DFT results

rhombohedral Bi2Te3 (R-3m, rhombohedral), Mo interstitial; hybrid DFT (HSE06); d_min(Mo–Te), q = +3 2.83 Å; d_min(Mo–Te), q = +1 2.78 Å; d_min(Mo–Te), q = 0 2.81 Å